Simulation summary

compound & space group & case & theory & remark & result \\
\hline
splitting of a free SnF$_3$Br molecule into neutral SnF$_3$ and Br fragments & - & - & PBE0-D3(BJ)//ωB97X-D3(BJ) & not checked against measurements & D_0 3.01 eV \\
single Ni atom on freestanding 1H-phase NbS$_2$ monolayer with two S vacancies on opposite faces at nearest sites & - & adsorption geometry, 46-atom sheet under periodic boundary conditions & rev-vdW-DF2 & - & E$_{vac}$ − E$_F$ on the atom's side 6.01 eV \\
S-substitutional Te in freestanding ML 1T-ZrS$_2$ & - & - & dielectric-dependent range-separated hybrid r²SCAN & such values missed their lab check & (2+/0) level relative to the valence band maximum 0.68 eV; (2+/0) level's depth below the conduction band minimum 2.18 eV; absolute (+2/0) transition level (vacuum level = 0) -6.82 eV \\
a-WO$_3$ with 4.1 OH/nm² (W native oxide model) & - & reaction OH* + H2 → H* + H2O, supercell area of 1.46 nm² & ωB97M-V//r²SCAN+rVV10 & r2SCAN+rVV10 missed its lab check on barriers; from a constrained structure, not a true saddle; one patch of a glass that a learned potential made & E$_{TS}$ − E$_{IS}$, with the adsorbed state as initial state (IS) 1.85 eV; TS energy relative to separated reactants 1.75 eV \\
gas-phase electron-impact dissociative ionization SiF$_3$(NCO) + e⁻ → NCO⁺ + SiF$_3$ + 2e⁻ & - & - & ωB97M-V//ωB97X-D3(BJ) & not checked against measurements & reaction threshold energy from thermochemistry at 0 K 17.19 eV \\
W(OH)F$_4$* → WF$_4$* + OH* on Si-terminated tetragonal WSi$_2$(112) & - & - & harmonic transition-state theory on RPBE//rev-vdW-DF2 & - & log10 of the forward rate constant in s⁻¹ at 200 °C 12.3; log10 of the forward rate constant in s⁻¹ at 300 °C 12.5; log10 of the forward rate constant in s⁻¹ at 400 °C 12.6; lg(k$_{rev}$/s⁻¹) at 300 °C, site-normalised, unit coverages 6.6 \\
isolated slab with 6 metal-atom layers built from bulk P42/nmc HfO$_2$ in the (112) orientation & - & indices based on a 3.6 × 3.6 × 5.2 Å unit cell, bare surfaces, symmetry preserved & one-shot HSE06 on r²SCAN+rVV10 orbitals and geometries & not checked against measurements; keeps its phase only while its symmetry is held; the k-mesh can miss a band edge & ionisation potential averaged over the two faces 6.26 eV; electron affinity E$_{vac}$ − E$_C$ (avg. of both sides) 1.26 eV; calculated energy gap (counting any surface states) 5.01 eV \\
Hf in place of one Ni atom in the top plane of the Ni-terminated δ-Ni2Si(100) surface & - & axes b < a < c & BEEF-vdW on rescaled rev-vdW-DF2 geometries & the same calculation in rev-vdW-DF2 missed its lab check on pure metals; the clean slab may be magnetic & E$_{sub}$ (Hf from Hf(s), Ni to FM Ni(s)) 0.30 eV \\
otherwise adsorbate-free Al$_{0.25}$Ga$_{0.75}$N(10-10) surface & - & reaction Mg(C5H5)2(g) + NH2* → NH(MgC5H5)* + C5H6(g) (exchange with a surface group; the two bonds swap partners) at a surface Ga atom, co-adsorbed H on an adjacent N, slab supercell with 1.29 nm² surface area per side & ωB97M-V//r²SCAN+rVV10 & not checked against measurements; a higher saddle may lie on the way; one random arrangement of the alloy; the saddle covers only a later part of the step & ΔE‡_overall, largest rise from any state to a subsequent one, desorption step included 1.85 eV \\
tungstenite (tungsten disulfide) & P6$_3$/mmc, #194 & Cl at an interstitial site (Cl$_\text{i}$) & DD-RSH-CAM & a lower state may be missing; this method missed its lab check & (+/-) level relative to the valence band maximum 0.38 eV; (+/-) level's depth below the conduction band minimum 1.24 eV \\
gaseous NCO & - & name: the neutral radical of the isocyanato ligand & CCSD(T)//ωB97X-D3(BJ) & - & adiabatic ionization energy 11.68 eV; adiabatic electron affinity (AEA) 3.58 eV \\
tetragonal polymorph of ZrO$_2$ (P42/nmc) & - & epitaxially strained to the (101) plane of the polar phase at -1% biaxial strain, in its own lowest-energy orientation & r²SCAN+rVV10 & - & average Born effective charge of Zr 5.46 e; average Born effective charge of O -2.73 e \\
MoO$_2$Br$_2$* dissociation to MoO$_2$Br* + Br* on CH$_3$/Mo(110) with 7.1 CH$_3$ species/nm² & - & A = 1.12 nm² & RPBE//rev-vdW-DF2 & only an estimate, as no saddle converged & activation energy (E$_a$) relative to the adsorbed reactant state 0.52 eV; apparent activation barrier, referenced to the gas-phase reactant 0.04 eV; E$_{TS}$(covered) − E$_{TS}$(clean), both relative to the gas phase 3.11 eV \\
aqueous half-reaction [CrO3F]⁻ + 2 H2O + 3 H⁺ + 3 e⁻ ⇌ [CrF(OH)3(H2O)2]⁻ & - & - & r²SCAN-D4/SMD//B3LYP-D4 with 12 explicit outer waters & the method's mean absolute error on like measurements is 0.30 V & standard reduction potential vs. SHE 0.83 V \\
intermetallic RhPb & P6/mmm, #191 & - & RPBE & not checked against measurements; the phonons aren't converged; the lattice has imaginary phonons at 295 K in one or more functionals & (ρ₀λ)_a, constant mean free path 49.4 ×10⁻¹⁶ Ω m²; ρ₀λ product along c (constant mean free path approximation) 6.82 ×10⁻¹⁶ Ω m²; product of bulk resistivity and electron mean free path, averaged over current directions, with constant mean free path 16.0 ×10⁻¹⁶ Ω m² \\
third intermediate in the aqueous cleavage of the Ge-O bond of Ge(OH)3-OH by HF & - & 3 further explicit waters, etchant at 1 mol/L, associative path; at this point: adduct & ωB97M-V/SMD//B3LYP-D4 & - & Wiberg bond index (WBI) for the Ge-O bond to the departing group 0.43; intrinsic atomic orbital (IAO) charge on the Ge center 1.78 e; intrinsic atomic orbital (IAO) charge of the departing oxygen -0.71 e; Ge-F WBO (newly formed bond) 0.50 \\
an extra Cu atom in amorphous LaAlO3 & - & charge 0, mean over cells' lowest sites & HSE06 on r²SCAN geometries & not checked against measurements; a learned potential made the glass; charge or spin leaves the guest in some cells & incorporation energy relative to an isolated Cu atom -0.53 eV \\
AlH* → Al* + H* on Rh(111) & - & - & RPBE//rev-vdW-DF2 & this method puts whole depositions too far uphill & energy change of the surface reaction, each species adsorbed on its own -0.01 eV \\
one Sc atom on defect-free freestanding single-layer GaS & - & - & rev-vdW-DF2 on r²SCAN+rVV10 geometries & not checked against measurements; a trap on the path costs more to leave; the highest hop lies on one face, not in the crossing & activation energy for penetration of the sheet from the site where it lands 0.34 eV \\
methyl-terminated amorphous SiO$_2$ with residual OH (2.8 Si-CH$_3$ and 1.4 OH per nm²), a model of SiOCH & - & TiI4 adsorbed, 1.45 nm² slab cell, gas phase at 10 Pa & transition-state theory on HSE06-D3(BJ)//r²SCAN+rVV10 & not checked against measurements; one patch of a glass that a learned potential made; the slab may have a lower form & log10(equilibrium coverage) of the molecularly adsorbed species at 250 °C, as a fraction of sites and with reactions neglected -5.6 \\
an isolated pair of neutral Ir and Tl atoms & - & lowest electronic state found, head-on collision, by centre-of-mass energy & scalar-relativistic r²SCAN & not checked against measurements; lacks spin-orbit coupling, which matters here & classical turning point at 1 eV 2.030 Å; classical turning point at 3 eV 1.945 Å; classical turning point at 10 eV 1.782 Å; classical turning point at 30 eV 1.561 Å; classical turning point at 100 eV 1.292 Å \\
Ge substituting for one Cu atom at a depth of 2.5 Å in Cu(110) & - & - & rev-vdW-DF2 & - & z(Ge) − z(top atoms of clean surface) -2.48 Å; Δr(Ge) relative to the lattice site 0.01 Å; Ge–Cu nearest-neighbour distance 2.54 Å; Bader charge on Ge 0.06 e; maximum host-atom displacement 0.05 Å \\
the reaction Ti(CH3)Cl2* + AlH3Cl* → TiH(CH3)Cl2* + AlH2Cl* on Al-terminated γ-TiAl(110) & - & - & RPBE//rev-vdW-DF2 & may include the slab's own magnetism; a bond is so stretched that an adsorbate may be little more than its pieces; no saddle, as the path falls straight to the products & E$_a$ along the proposed path (from separately adsorbed reactants) 0.25 eV \\
the gas-phase dissociation NHiPr → iPr + NH & - & parent molecule: isopropylaminyl radical & CCSD(T)//ωB97X-D3(BJ) & not checked against measurements & D_0 3.28 eV \\